Computed values

Formula  Symmetry  System  Theory  Remark  Defect formation energy [eV]
Ta2Ru  Cmcm  neutral ruthenium antisite on the tantalum site (next to 6 Ru and 8 Ta), 36-atom cell, Ru-rich  r2SCAN  -  0.21
Ba2Pd4ZnAs3  P-4m2  neutral arsenic antisite on the palladium site (site 1 of 3), 30-atom cell, from the pure elements  rSCAN  doubtful: it includes the strain energy of another functional's geometry  1.33
Mg3ZrCu4  R-3m  neutral magnesium vacancy defect (8-fold site), 32-atom cell, from the pure elements  HSE06  doubtful: it includes the strain energy of another functional's geometry  1.83
In8P3As5  R3m  neutral In vacancy (site 5 of 8), 48-atom cell, from the pure elements  AM05  doubtful: it includes the strain energy of another functional's geometry  3.59
Pd5SnTe2  -  neutral palladium antisite on the tin site in a sheet, 32-atom cell, from the pure elements  HSE06  doubtful: it includes the strain energy of another functional's geometry  2.48
ScV3B8  P6/mmm  neutral Sc vacancy, 48-atom cell, from the pure elements  SCAN+rVV10  doubtful: it includes the strain energy of another functional's geometry  4.46
MgCd2Zn4Te7  R3m  neutral magnesium antisite on the zinc site (site 1 of 4), 42-atom cell, from the pure elements  PBEsol  -  -0.84
MnZn2WO6  R3  neutral Mn-on-Zn antisite (6-fold site), 40-atom cell, from the pure elements  MS1  not the ground state; doubtful: it includes the strain energy of another functional's geometry  -0.80
Au12AgIn3  Amm2  neutral indium vacancy defect (site 2 of 2), 32-atom cell, from the pure elements  HSE06  doubtful: it includes the strain energy of another functional's geometry  1.28
Sc3AgIn2  P4/mmm  neutral scandium vacancy defect (12-fold site), 24-atom cell, from the pure elements  HSE06  doubtful: it includes the strain energy of another functional's geometry  1.41
YCo4Ga8  I4/mmm  neutral hydrogen interstitial defect, 26-atom cell, from the pure elements  N12  doubtful: it includes the strain energy of another functional's geometry  0.20
KH3Cu2S2O10  C2/m  neutral O vacancy (site 4 of 4), 36-atom cell, from the pure elements  r2SCAN  -  3.02
AuInTe2  Pbcn  neutral Li interstitial, 32-atom cell, from the pure elements  HSE06+D3(BJ)  doubtful: it includes the strain energy of another functional's geometry  -0.47
ZrPtSe2Te2  P3m1  neutral selenium vacancy defect (site 3 of 4), 36-atom cell, from the pure elements  r2SCAN  doubtful: it includes the strain energy of another functional's geometry  3.36
ordered YSc2.5In0.5N4  R3m  neutral nitrogen vacancy defect (site 6 of 8), 48-atom cell, from the pure elements  PET-OMat-S (machine-learned potential)  -  1.76
Rh2Sb  Pnma  neutral antimony vacancy defect, 24-atom cell, Rh-rich  SCAN  doubtful: it includes the strain energy of another functional's geometry  2.70
SrAg5Se4  Immm  neutral Se vacancy (4-fold site), 30-atom cell, from the pure elements  PBEsol  -  1.41
RbZn4As3  P4/mmm  neutral fluorine interstitial defect, 32-atom cell, from the pure elements  SevenNet-l3i5 (machine-learned potential)  -  -2.42
Ba2Ag3ZnAl4  P-4m2  neutral Ba vacancy, 40-atom cell, from the pure elements  optPBE-vdW  doubtful: it includes the strain energy of another functional's geometry  2.74
Hf3MoC2Si2  P3m1  neutral carbon vacancy defect (next to 3 Hf and 3 Mo), 32-atom cell, from the pure elements  HSE06  doubtful: it includes the strain energy of another functional's geometry  1.90
Ti6GaSn2  P31m  neutral native tin interstitial, 27-atom cell, from the pure elements  PBEsol  -  3.38
AlBrI2  Cm  neutral Al vacancy, 36-atom cell, from the pure elements  LDA  doubtful: it includes the strain energy of another functional's geometry  3.89
Pt8In2P  P4/mmm  neutral phosphorus antisite on the platinum site (site 3 of 3), 33-atom cell, from the pure elements  PBEsol  -  1.28
W3VS7Se  Pm  neutral S vacancy (site 3 of 7), 24-atom cell, from the pure elements  r2SCAN  doubtful: it includes the strain energy of another functional's geometry  3.02